Calculated properties

Crystal; Symmetry; System; Theory; Remark; Result
Sc2In3; P4/m; (110) surface, 10.0 Å film; v2-sregTM; -; near-Fermi-level density of states (DOS, window half-width ≈ 0.2 eV) 0.801 states/eV per atom
rhombohedral Ta4C2N (11-20) surface; R-3m; 7.8 Å film; PBEsol; -; near-Fermi-level density of states (DOS, window half-width ≈ 0.2 eV) 0.601 states/eV per atom
monoclinic Sc4FeTe (001) surface; C2/c; 10.1 Å film; optB88-vdW; -; near-Fermi-level density of states (DOS, window half-width ≈ 0.2 eV) 1.054 states/eV per atom
CoAu2AgIn; P3m1; -; HSE06; -; "near-Fermi-level density of states (DOS, window half-width ≈ 0.2 eV) 0.275 states/eV per atom; spin polarization near the Fermi level -8.12 %; maximum local spin moment 2.039 μB"
tetragonal Ti4MoC4 (001) surface; I4/m; 6.5 Å film; r²SCAN+SOC; -; near-Fermi-level density of states (DOS, window half-width ≈ 0.2 eV) 0.400 states/eV per atom
NbNi2Al; P4/mmm; (110) surface, 9.8 Å film; HSE06; -; near-Fermi-level density of states (DOS, window half-width ≈ 0.2 eV) 0.470 states/eV per atom
trigonal La3P2S; P-3m1; -; TM; -; near-Fermi-level density of states (DOS, window half-width ≈ 0.2 eV) 0.304 states/eV per atom
Sc4IrCu2Zn; R-3m; -; PBEsol; -; "near-Fermi-level density of states (DOS, window half-width ≈ 0.2 eV) 0.685 states/eV per atom; Hill shear modulus 46.41 GPa; Young's modulus (Voigt–Reuss–Hill average) 121.9 GPa; elastic stiffness coefficient c11 180.3 GPa; elastic stiffness coefficient c12 80.91 GPa; elastic stiffness coefficient c13 66.27 GPa"
hexagonal Co3PtNi3 (0001) surface; P6_3/m; 8.2 Å film; r²SCAN+rVV10; -; "near-Fermi-level density of states (DOS, window half-width ≈ 0.2 eV) 0.973 states/eV per atom; spin polarization near the Fermi level -69.87 %; maximum local spin moment 2.105 μB"
Sc3SiN; -; thin (100)-oriented layer, about 9 Å thick (on the ordered crystal's own axes); HSE03+SOC; -; near-Fermi-level density of states (DOS, window half-width ≈ 0.2 eV) 0.703 states/eV per atom
orthorhombic Nb4Pt (100) surface; Fmmm; 6.9 Å film; PBEsol; -; near-Fermi-level density of states (DOS, window half-width ≈ 0.2 eV) 1.419 states/eV per atom
HfSeTe; Pm; sheet, 1 layer; rVV10; -; near-Fermi-level density of states (DOS, window half-width ≈ 0.2 eV) 0.148 states/eV per atom
tetragonal NiAg8 (110) surface; I4/mmm; 12.0 Å film; HSE06; -; near-Fermi-level density of states (DOS, window half-width ≈ 0.2 eV) 0.228 states/eV per atom
tetragonal Pt4In (100) surface; I4/m; 12.5 Å film; mBEEF; -; near-Fermi-level density of states (DOS, window half-width ≈ 0.2 eV) 0.860 states/eV per atom
monoclinic VSnS2Se2; P2/m; nanosheet, 2 layers; MS0; doubtful: the cells may differ in a second way, such as a distortion that only some of them made, so their differences needn't come from the stated change; "near-Fermi-level density of states (DOS, window half-width ≈ 0.2 eV) 0.258 states/eV per atom; spin polarization near the Fermi level 51.80 %; maximum local spin moment 1.203 μB"
monoclinic Ti2IrGe2 (001) surface; C2/m; 8.4 Å film; HISS; -; near-Fermi-level density of states (DOS, window half-width ≈ 0.2 eV) 0.293 states/eV per atom
WRh5; Amm2; -; mBEEF; -; near-Fermi-level density of states (DOS, window half-width ≈ 0.2 eV) 0.967 states/eV per atom
hexagonal ZrPtSi (10-10) surface; P6_3mc; 10.9 Å film; r2SCAN; doubtful: the cells may differ in a second way, such as a distortion that only some of them made, so their differences needn't come from the stated change; near-Fermi-level density of states (DOS, window half-width ≈ 0.2 eV) 0.684 states/eV per atom
tetragonal CaPb (110) surface; P4/mmm; 10.1 Å film; PBEsol; doubtful; near-Fermi-level density of states (DOS, window half-width ≈ 0.2 eV) 0.485 states/eV per atom
HfNbSn2S8; Pm; sheet, 1 layer; r²SCAN+D3(BJ); -; near-Fermi-level density of states (DOS, window half-width ≈ 0.2 eV) 0.347 states/eV per atom
rhombohedral PtPdSi4; R-3m; -; HSE06; -; near-Fermi-level density of states (DOS, window half-width ≈ 0.2 eV) 0.251 states/eV per atom
tetragonal BaCoSi (100) surface; P4/nmm; 3.9 Å film; r2SCAN; -; "near-Fermi-level density of states (DOS, window half-width ≈ 0.2 eV) 0.476 states/eV per atom; spin polarization near the Fermi level 25.04 %; maximum local spin moment 0.040 μB"
tetragonal RuNi2Ga3; P4/mmm; -; BEEF-vdW; -; near-Fermi-level density of states (DOS, window half-width ≈ 0.2 eV) 0.385 states/eV per atom
Ag2Cu2TeO6; -; (010) film, about 9 Å thick (on the ordered crystal's own axes), with Cr for the outermost Cu; r2SCAN; -; "near-Fermi-level density of states (DOS, window half-width ≈ 0.2 eV) 0.268 states/eV per atom; spin polarization near the Fermi level -89.53 %; maximum local spin moment 2.745 μB"